Computed values

hexagonal Y3PtPd2In3(10-10) slab (space group P-62m), 6.6 Å film by HSE12s -> theoretical bandgap energy 0.0 eV
1T-TiS2 by r²SCAN+D3(BJ) -> lattice parameter a 3.403 angstrom, c 5.699 angstrom [experiment: a = 3.405, c = 5.699 Å (1T)]
orthorhombic LaScC(010) slab (space group Pmmn), 4.6 Å film by HSE -> WF 2.3 eV
rhombohedral CdS(11-20) slab (space group R3m), 10.3 Å film by HSEsol (remark: doubtful: it includes the strain energy of another functional's geometry) -> surface energy γ 0.4 J/m^2
W4Mo3 (space group R3m), neutral W vacancy (next to 5 Mo and 3 W), 28-atom cell, Mo-rich by r²SCAN+SOC (remark: doubtful: it includes the strain energy of another functional's geometry) -> formation enthalpy 3.4 eV
triclinic Ga3BNAs3 (space group P1) by r²SCAN+rVV10 -> density of electronic states g(E) within roughly 0.4 eV on either side of the Fermi level 0.072 states/eV per atom
tetragonal NiSi2 (space group I4/mmm), under -0.75% of biaxial strain in the (001) plane by DFT-LDA -> density of electronic states g(E) within roughly 0.4 eV on either side of the Fermi level 0.284 states/eV per atom
orthorhombic WMoRuPt (space group Pmmm) by r²SCAN -> average volume per atom 15 Å³ per atom